DFT results

Formula; Symmetry; System; Theory; Remark; Result
a-InGaZnO4; -; O atom (bonded to 3 In and 1 Zn at 2.08 to 2.24 Å), no defects, quench #1; DFT-r2SCAN; "such values missed their lab check; a learned potential made the glass"; "nuclear quadrupole coupling constant C_Q of ¹⁷O -1.92 MHz; quadrupolar asymmetry 0.56"
amorphous SiO2 surface with an OH density of 4.1 nm⁻²; -; "HfCl4 adsorbed on a full inhibitor layer of dichlorodimethylsilane (bound by SiMe2Cl2 + H* → SiC2H6Cl* + HCl; 2.8 per nm²), less one molecule per cell,, in-plane cell area 1.45 nm²"; transition-state theory on r2SCAN+rVV10; "not checked against measurements; one patch of a glass that a learned potential made; the slab has a lower form; with estimated vibrations"; "molecular desorption activation energy from the local Arrhenius slope at 250 °C 0.90 eV; log₁₀ of the Arrhenius prefactor for desorption of the intact molecule, in s⁻¹, at 250 °C 17.6; log10 of the rate coefficient for molecular desorption in s⁻¹ at 150 °C 6.8; log10 of the rate coefficient for molecular desorption in s⁻¹ at 250 °C 8.9; log10 of the rate coefficient for molecular desorption in s⁻¹ at 350 °C 10.3"
gas-phase dissociation Si(OMe)2(OiPr) → Si(OMe)(OiPr) + OCH3; -; -; ωB97M-V//ωB97X-D3(BJ); not checked against measurements; bond dissociation energy (BDE) at 0 K 2.61 eV
SiBr4(ads) on a-HfO2, OH site density 6.7 /nm²; -; adsorbed without dissociation, 0.84/nm²; r2SCAN+rVV10; "one small patch, and a learned potential made the glass; at best metastable, as a reacted form is lower in r2SCAN+rVV10"; "q_ads (Bader, net) 0.12 e; change in vacuum level on adsorption 1.48 eV"
2×1-reconstructed Si(001) with rebonded SB steps, otherwise H-terminated; -; reaction SiCl4(g) → SiCl3* + Cl* (dissociative adsorption) at the two atoms of the upper terrace's last dimer (bare Si and bare Si), in-plane supercell area 4.73 nm²; r2SCAN+rVV10; "this method missed its lab check on barriers; a barrierless path may exist"; "forward reaction barrier from the adsorbed state 0.45 eV; ΔE‡ measured from the infinitely separated reactants 0.07 eV; reverse barrier 2.52 eV; maximum uphill energy along the reaction pathway, from any state to any later one 0.45 eV"
the reaction cyclo[CCHCHCHCH]* → cyclo[CCCHCHCH]* + H* on Ru(10-11); -; -; RPBE//rev-vdW-DF2; -; forward barrier E_a,fwd, referenced to the adsorbed reactant 0.61 eV
gaseous IrCp(PF3)⁻; -; anion of: (cyclopentadienyl)(trifluorophosphine)iridium; ωB97M-V//ωB97X-D3(BJ); -; lowest-energy spin multiplicity 2
self-trapped holes (a peroxide at charge +2) in amorphous Ga-Zn oxide (Ga:Zn = 2:1); -; on atoms within a few Å of an O site at the top of the valence band, originally bonded to Ga at 1.85 Å, Zn at 1.91 Å, Zn at 1.94 Å; DFT-r2SCAN; "a learned potential made the glass; not checked against measurements, and a related check on crystals missed; one site in one model; the holes would rather be in the valence band"; "trap depth E_c − E_t (2+/0) 2.45 eV; trap level E_t − E_v (2+/0) -0.40 eV"
AlN(10-10), with one NH2 on each top Al and one H on each top N; -; "reaction N-AlMe2* + NH3 + NH3 → N-AlMe(NH2)* + CH4 + NH3 (co-reactant's ligand exchange; following N-H* + AlMe3 → N-AlMe2* + CH4; the grafted Al is bonded to one N and one NH2 of the surface), 0.93 nm² cell"; ωB97M-V//r2SCAN+rVV10; not checked against measurements; "coadsorption energy of the two molecules prior to reaction (negative when bound) -0.77 eV; reaction energy ΔE, separated reactants → separated products -0.52 eV; E(separated products, best site found) − E(separated reactants) -1.10 eV; reaction energy ΔE, separated reactants → adsorbed products (before desorption) -1.24 eV; E_des (both gaseous products together) 0.72 eV"
beta-trisilicon tetranitride; -; Ti replacing Si complexed with the H interstitial, charge 0, Cs symmetry, local vibrational mode: the highest of 3, mainly a stretch of N-H; PBEsol at r2SCAN's lattice; -; harmonic frequency 3201 cm-1
bond scission of adsorbed CNH that gives CN* and H* on molybdenum (321); -; -; r2SCAN+rVV10//rev-vdW-DF2; the same calculation in rev-vdW-DF2 missed its lab check; forward barrier E_a,fwd, referenced to the adsorbed reactant 1.01 eV
amorphous In-Ga-Zn oxide (In:Ga:Zn = 10:1:1); -; In atom (bonded to 5 O at 2.05 to 2.20 Å), defect-free, quenched sample 2; HSE06 on r2SCAN geometries; "such values missed their lab check, which had only other elements; a learned potential made the glass; the sign means little, as η is near 1"; C_Q(¹¹⁵In) 224 MHz
OSG (SiCOH) with two methyl groups per three Si atoms (modeled as Si27C18O45H54); -; one He atom; rev-vdW-DF2 on r2SCAN+rVV10 geometries; "not checked against measurements; the glass is a bond-switching model; in some cells the gas only turns or shifts at the saddle, or a lower path may be missing, or what the saddle joins is unconfirmed, or the barrier is only a lower bound for its path"; "permeation energy barrier ΔE_perm (top of the easiest pathway through the glass, with the free gas as zero), median value for 5 cells 0.11 eV; overall diffusion barrier along the optimal minimum-energy path (MEP) through the glass, referenced to the lowest-energy site (5-cell median) 0.16 eV"
gas-phase dissociative electron attachment e⁻ + CuCp(CO) → Cu(CO)⁻ (as loosely held pieces) + Cp; -; -; PBE0-D3(BJ)//ωB97X-D3(BJ); "not checked against measurements; a ground state's spin is unsure"; minimum energy thermochemically required for the reaction at 0 K 3.03 eV
bond scission of adsorbed SiCl4 that gives SiCl3* and Cl* on rhodium (111); -; -; RPBE//rev-vdW-DF2; not checked against measurements; energy change of the surface reaction, each species adsorbed on its own -1.32 eV
Si adatom on Al-terminated RuAl(100); -; -; rev-vdW-DF2; -; "nearest surface Al distance from adsorbate Si 2.55 angstrom; nearest surface Ru distance from adsorbate Si 3.00 angstrom"
wolfram; Im-3m, cubic; jump of one solute Pd atom into a neighboring W vacancy, 2.74 Å hop along (0.5, 0.5, 0.5) in fractional coordinates; RPBE; not checked against measurements; migration barrier 0.78 eV
electron-induced dipolar dissociation of gaseous InF(NH2) into InF⁺ and NH2⁻; -; -; PBE0-D3(BJ)//ωB97X-D3(BJ); not checked against measurements; minimum energy thermochemically required for the reaction at 0 K 10.20 eV
gas-phase dissociative electron attachment e⁻ + SnCl2(OtBu) → SnCl2⁻ + OtBu; -; -; PBE0-D3(BJ)//ωB97X-D3(BJ); not checked against measurements; minimum energy thermochemically required for the reaction at 0 K -0.24 eV
cadmium(II) telluride; F-43m, cubic; shifted antiphase boundary on (110), after shear displacement parallel to the boundary plane, starting from the ideal structure; LDA on r2SCAN geometries; not checked against measurements; planar fault energy 309 mJ/m²
Al3Y; P63/mmc; Al on Y's site paired with one Y vacancy; RPBE + transition-state theory with r2SCAN vibrations; the same calculation in r2SCAN missed its lab check on diffusion in compounds; log10 of the basal-plane defect diffusion coefficient in cm²/s at 300 °C -25.2
amorphous In-Ga-Zn-O (In:Ga:Zn = 1:3:2); -; "O atom (of a hydroxyl; neighbours Zn at 2.13 Å (which has 4 O), In at 2.24 Å (5 O), In at 2.31 Å (5 O); H at 0.974 Å; 0.97 Å from the defect) at interstitial H (charge -1; as a hydroxyl; nearest metals Zn at 2.6 Å, In at 2.6 Å, In at 2.7 Å, Ga at 3.0 Å and Ga at 3.1 Å)"; DFT-r2SCAN; "such values missed their lab check; a learned potential made the glass; metals trap two of the electrons, and in HSE06 such forms are almost never as stable as charge +1"; "nuclear quadrupole coupling constant C_Q of ¹⁷O -5.70 MHz; quadrupolar asymmetry 0.16"
clean GaN(10-10); -; reaction MoO2Cl2 → MoO2Cl* + Cl* (dissociative adsorption), in-plane supercell area 0.99 nm²; transition-state theory on rev-vdW-DF2//r2SCAN+rVV10; "r2SCAN+rVV10 missed its lab check on barriers; a higher saddle may lie on the way; the saddle covers only a later part of the step; the saddle may be that of another motion"; "log10 k_IS→TS (k in s⁻¹, IS = start of the path) at 100 °C 5.8; log10 k_IS→TS (k in s⁻¹, IS = start of the path) at 200 °C 7.2; log10 k_IS→TS (k in s⁻¹, IS = start of the path) at 300 °C 8.1; log10 k_IS→TS (k in s⁻¹, IS = start of the path) at 400 °C 8.7"
Mo2Lu2C3; C2/m, monoclinic; r²SCAN geometry, b < c < a setting; PBEsol + Boltzmann transport with a constant relaxation time; "the same calculation in r2SCAN missed its lab check on Hall coefficients for a constant mean free path; the mean Hall coefficient's sign depends on the scattering that is assumed; so anisotropic that a polycrystal's value can lie far from the mean"; direction-averaged ordinary low-field Hall coefficient R_H at 295 K (negative for electrons) -5.33 ×10⁻¹⁰ m³/C
short-circuited NbN(111)/wz-GaN(0001)/NbN(111) heterostructure with each electrode terminated by its N plane; -; single-domain slab with 8 cation planes, NbN in the NaCl structure strained to fit it, atomically abrupt interfaces; PBEsol with a finer k-mesh on r2SCAN+rVV10 geometries; "the same calculation in HSE06 missed its lab check; in GaN, electron barriers came out too high and hole barriers too low"; "electron SBH at the interface on the tail side of the polarization vector 1.23 eV; electron Schottky barrier height with polarization pointing toward the interface 0.89 eV; p-type Schottky barrier with polarisation pointing away from the interface 0.70 eV; hole Schottky barrier height with polarization pointing toward the interface 1.04 eV"
the reaction Mo(NH3)Cl3* → Mo(NH3)Cl2* + Cl* on Mo/N-terminated β-Mo2N(001); -; -; r2SCAN+rVV10//rev-vdW-DF2; the same calculation in rev-vdW-DF2 missed its lab check; forward barrier E_a,fwd, referenced to the adsorbed reactant 0.02 eV
gaseous InMe(SH); -; name: methyl(sulfanyl)indium; ωB97M-V without VV10//ωB97X-D3(BJ); not checked against measurements; mean static electronic polarisability 12.6 Å3